Formula	Case	Functional	Remark	Result
gas-phase reaction EtCpH → cyclo[C(CHCH3)CHCHCHCH] + H2	EtCpH: 1-ethylcyclopentadiene	transition-state theory on PBE0-D3(BJ) with Lindemann falloff	the same calculation in ωB97M-V missed its lab check on main-group rates	log10 k (s⁻¹) at 300 °C in 100 Pa N2 -21.3
gas-phase reaction CH2CHCHCCH2 → CH2CCHCCH + H2	-	transition-state theory on r2SCAN-D4//PBE0-D3(BJ) with Lindemann falloff	the same calculation in ωB97M-V missed its lab check on main-group rates	log10 k (s⁻¹) at 300 °C in 100 Pa N2 -17.0
inward diffusion of S at the Al-terminated RuAl(100) surface	1.4 S atoms/nm², from its most stable site up to 2.15 Å deep to that 2.15 to 4.3 Å deep	rev-vdW-DF2 + harmonic transition-state theory	not checked against measurements; a host atom moved far off its site; metastable, as a structure with a displaced host atom lies over 1 eV lower; the saddle leads to a state with a displaced host atom	log₁₀ k (T = 200 °C, k in s⁻¹) 0.6; log₁₀ k (T = 300 °C, k in s⁻¹) 2.7; log₁₀ k (T = 400 °C, k in s⁻¹) 4.2
outward migration of nitrogen at the Al/Sc-terminated (111) surface of Al3Sc	most weakly bound atom of a 4.6 atoms/nm² N adlayer (4 per cell), the rest remaining adsorbed, from its most stable site at a depth of 2.15–4.3 Å to its most stable subsurface site within 2.15 Å of the surface	r2SCAN+rVV10 + harmonic transition-state theory on rescaled rev-vdW-DF2 geometries and vibrations	not checked against measurements	log₁₀ k (T = 200 °C, k in s⁻¹) 1.0; log₁₀ k (T = 300 °C, k in s⁻¹) 3.1; log₁₀ k (T = 400 °C, k in s⁻¹) 4.6
a-SiBCN containing 8 at.% H (Si28B24N54C8H10 cell)	reaction Si-N + H2O → Si-OH + H-N of one molecule with one Si-N bond, at one Si–N bond (1.86 Å) chosen for its low-lying transition state, where the attacked Si has 3 N and 1 C neighbors and the leaving N has 3 Si, at 107° and 119° to the bond	transition-state theory on r2SCAN+rVV10	not checked against measurements; the glass is a bond-switching model; this glass's gap and easiest reactions may be those of defects; no tunnelling or back reaction	log₁₀ k (k in s⁻¹, from the reactant complex, 400 °C) 11.9; log₁₀ of the pseudo-first-order rate constant per bond in s⁻¹, in equilibrium with gas at 1 bar and 400 °C 9.6; log₁₀ k (k in s⁻¹, from the reactant complex, 900 °C) 12.4; log₁₀ of the pseudo-first-order rate constant per bond in s⁻¹, in equilibrium with gas at 1 bar and 900 °C 7.6
the gas-phase reaction Ta(N(CH3)2)5 → Ta(CH3NCH2)(N(CH3)2)3 + HN(CH3)2	-	transition-state theory on PBE0-D3(BJ) with Lindemann falloff	the same calculation in ωB97M-V missed its lab check on main-group rates	log10 k (s⁻¹) at 300 °C in 100 Pa N2 2.2
gas-phase reaction CH2CCHC(CH2)OH → CH2CCCCH2 + H2O	-	transition-state theory on r2SCAN-D4//PBE0-D3(BJ) with Lindemann falloff	the same calculation in ωB97M-V missed its lab check on main-group rates	log10 k (s⁻¹) at 300 °C in 100 Pa N2 -14.0
inward diffusion of B at the Si-terminated TaSi2(10-12) surface	1.0 B atoms/nm², from its most stable site on the surface to that up to 2.15 Å deep	rev-vdW-DF2 + harmonic transition-state theory	not checked against measurements	log₁₀ k (T = 200 °C, k in s⁻¹) -0.8; log₁₀ k (T = 300 °C, k in s⁻¹) 1.6; log₁₀ k (T = 400 °C, k in s⁻¹) 3.4
gas-phase reaction Al(N(CH3)2)2(iPr-amd) → AlH(N(CH3)2)(iPr-amd) + CH3NCH2	iPr-amd: N,N'-diisopropylacetamidinate	transition-state theory on PBE0-D3(BJ) with Lindemann falloff	the same calculation in ωB97M-V missed its lab check on main-group rates	log10 k (s⁻¹) at 300 °C in 100 Pa N2 -7.0
amorphous Si-O-C network in which 9% of the atoms are C and none are H (model stoichiometry Si42C10O64)	reaction Si-C + HF → Si-F + H-C of one molecule with one Si-C bond, attack at Si with 3 O and 1 C nearest neighbors, breaking a typical 1.89 Å bond to C, which has 4 Si neighbors and bond angles of 107°, 114° and 117° with that bond	transition-state theory on r2SCAN+rVV10	not checked against measurements; the glass is a bond-switching model; may be several orders of magnitude too high; no tunnelling or back reaction	log₁₀ k (k in s⁻¹, from the reactant complex, 25 °C) -24.9; log₁₀ of the pseudo-first-order rate constant per bond in s⁻¹, in equilibrium with gas at 1 bar and 25 °C -25.5
Al2SiO5 with an amorphous structure	reaction Al-O + H2O → Al-OH + H-O of one molecule with one Al-O bond, one representative scissile bond (1.87 Å), attacked Al centre bound to 5 O, leaving-group O bound to 4 Al at 84°, 123° and 138° to the scissile bond	transition-state theory on r2SCAN+rVV10	not checked against measurements; a learned potential made the glass; other bonds change too; the search is unsure in glasses with a metal; the highest of 2 saddles; includes the molecule's move from another atom, where it may react more easily; no tunnelling or back reaction	log₁₀ k (k in s⁻¹, from the reactant complex, 400 °C) -2.7; log₁₀ k (k in s⁻¹, from the reactant complex, 900 °C) 4.3
inward transport of oxygen atoms at the (110)-oriented niobium surface	1.6 O/nm², most stable surface site → most stable subsurface site within the top 2.15 Å	RPBE + harmonic transition-state theory on rescaled rev-vdW-DF2 geometries and vibrations	-	log₁₀ k (T = 200 °C, k in s⁻¹) -7.1; log₁₀ k (T = 300 °C, k in s⁻¹) -3.7; log₁₀ k (T = 400 °C, k in s⁻¹) -1.2